When BiCd2Ba2AsF2 in P4mm, #99 (-0.5% equibiaxial strain in (001)) is calculated with GGA-PBE, the electron effective mass is 0.21 m₀.